Calculated properties

Q: What does CCSD(T)//ωB97X-D3(BJ) give for the gas-phase dissociative electron attachment e⁻ + BHEt2 → BEt2 + H⁻ (remark: not checked against measurements)?
A: The thermodynamic threshold energy at 0 K is 3.69 eV.

Q: What does B2GP-PLYP-D3(BJ)//ωB97X-D3(BJ) give for the gas-phase ion-pair formation e⁻ + SiF3(NMe2) → SiF2(NMe2)⁺ + F⁻ + e⁻ (remark: not checked against measurements)?
A: The thermodynamic threshold energy at 0 K is 10.61 eV.

Task: estimate the PBE0-D3(BJ)//ωB97X-D3(BJ) result for the gas-phase dissociative ionization e⁻ + SnCl → Sn + Cl⁺ + 2 e⁻ (remark: not checked against measurements; an atom's spin-orbit lowering may be too small).
Answer: thermodynamic threshold energy at 0 K 16.86 eV

Q: What does PBE0-D3(BJ)//ωB97X-D3(BJ) give for the gas-phase dissociative electron attachment e⁻ + phenol → C6H5O (SMILES Oc1[c]cccc1) + H⁻ (remark: not checked against measurements)?
A: The thermodynamic threshold energy at 0 K is 4.07 eV.

Task: estimate the CCSD(T)//ωB97X-D3(BJ) result for the gas-phase DI process e⁻ + Pt(CO)<sub>2</sub>(PH<sub>3</sub>) → 2e⁻ + Pt(CO)(PH<sub>3</sub>)⁺ + CO (remark: not checked against measurements).
Answer: thermodynamic threshold energy at 0 K 8.95 eV

Task: estimate the r2SCAN-D4//ωB97X-D3(BJ) result for the gas-phase dissociative electron attachment e⁻ + WCl5(NCMe) → WCl4(NCMe) + Cl⁻ (NCMe: acetonitrile) (remark: not checked against measurements).
Answer: thermodynamic threshold energy at 0 K -0.80 eV

Task: estimate the PBE0-D3(BJ)//ωB97X-D3(BJ) result for the Cl⁻ + Si(SiCl<sub>3</sub>)Cl⁺ ion-pair channel of gas-phase Si(SiCl<sub>3</sub>)Cl<sub>2</sub> under electron impact (remark: not checked against measurements).
Answer: thermodynamic threshold energy at 0 K 8.44 eV

Q: What does r2SCAN-D4//ωB97X-D3(BJ) give for gas-phase negative ion formation via e⁻ + TiI4 → TiI3⁻ + I (remark: not checked against measurements)?
A: The thermodynamic threshold energy at 0 K is 0.35 eV.

Task: estimate the B2GP-PLYP-D3(BJ)//ωB97X-D3(BJ) result for the gas-phase dipolar dissociation e⁻ + Ru(CO)<sub>3</sub>(N<sub>2</sub>) → Ru(CO)<sub>2</sub>(N<sub>2</sub>)⁻ + CO⁺ + e⁻ (remark: not checked against measurements).
Answer: thermodynamic threshold energy at 0 K 14.12 eV

Q: What does r2SCAN-D4//ωB97X-D3(BJ) give for the gas-phase dissociative ionization e⁻ + AsHMe2 → AsMe2⁺ + H + 2 e⁻ (remark: not checked against measurements)?
A: The thermodynamic threshold energy at 0 K is 10.92 eV.

Q: What does ωB97M-V//ωB97X-D3(BJ) give for the gas-phase dissociative ionization e⁻ + Co(CO)2(NO)(NCMe) → Co(CO)2(NO) + MeCN⁺ + 2 e⁻ (NCMe: acetonitrile) (remark: not checked against measurements; spin-contaminated)?
A: The thermodynamic threshold energy at 0 K is 12.74 eV.

Q: What does PBE0-D3(BJ)//ωB97X-D3(BJ) give for the gas-phase dissociative ionization e⁻ + RuFCl3 → RuFCl2 + Cl⁺ + 2 e⁻ (remark: not checked against measurements; a ground state's spin is unsure)?
A: The thermodynamic threshold energy at 0 K is 15.27 eV.